DFT results

| Compound | Symmetry | System | Functional | Remark | Computed band-gap energy [eV] | measured |
|---|---|---|---|---|---|---|
| NiZr2S4 | Cm | uniaxially strained by -4.5% along [010], zero transverse strain | DFT-HSE06 | - | 0.45 | - |
| demicheleite-(Cl) (BiSCl) | Pnma | - | PBE0@PBE | - | 3.19 | band gap = 1.89 eV (SbSI type) |
| NbZrSi2Sb2 | P4mm | using the ZrNbSi2As2 cell parameters | MS-PBEl | - | 0.00 | - |
| magnesium cyanamide | R-3m | -1% uniaxial deformation along [0001] | TM | - | 3.89 | - |
| AuCuPd4 | C2/m | - | optB86b-vdW | - | 0.00 | - |
| CsRb2ReO4 | I-4 | - | DFT-HSE06 | - | 3.34 | - |
| PdNb2Te4 | C2/m | - | HISS | - | 0.00 | - |
| PtIrSr2Si2 | P-4m2 | strained +5.4% in shear between [100] and [001] | rSCAN | - | 0.00 | - |
| Sr2NaKCl6 | R3 | -2.4% biaxial strain parallel to (10-10), zero out-of-plane strain | DFT-HSE06 | - | 6.77 | - |
| VTiO4 | Pmn21 | using the VWO4 cell parameters | HISS | doubtful | 2.91 | - |
| Bi4Ga2MgSrBa | Cm | - | HSEsol | - | 0.00 | - |
| orthorhombic strontium zirconate | Pnma | -1.2% uniaxial deformation along [100] | optB86b-vdW | - | 3.77 | - |
| ScAl3O6 | R-3 | - | LAK | - | 5.30 | - |
| Ni5Co4Mo3 | P4/mmm | -0.75% uniaxial deformation along [110] | WC | - | 0.00 | - |
| GaMgSiN3 | Cc | (001)-plane biaxial strain: -1% | PBE0 | - | 5.83 | - |
| SnV6Sb | Pm-3 | - | DFT-PBEsol | - | 0.00 | - |
| Zr5NbC5 | C2/m | -0.75% uniaxial strain along [001] | DFT-HSE06 | - | 0.00 | - |
| Co4N3 | I4/mmm | - | PBEsol+DMFT | - | 0.00 | - |
| Ge2Te3 | P-31m | - | DFT (LDA) | - | 0.00 | - |
| ZnS | P63mc | +2.25% uniaxial strain along [1-100], other dimensions held | DFT-HSE06 | - | 3.25 | unstrained ZnS (phase not stated): band gap = 3.7 eV (298 K) |
| TaTi2C | P63/mmc | 5 GPa | MGGAC | - | 0.00 | - |
| Ga2Co5Fe | I4/mmm | uniaxially strained by +2% along [100], zero transverse strain | DFT-r2SCAN | - | 0.00 | - |
| LaBi | P4/mmm | - | DFT-PBEsol | - | 0.00 | LaBi (NaCl type, Fm-3m): band gap = 0 eV (a metal, no gap) |
| PbAl2SrO6 | R32 | - | DFT-HSE06 | - | 0.87 | - |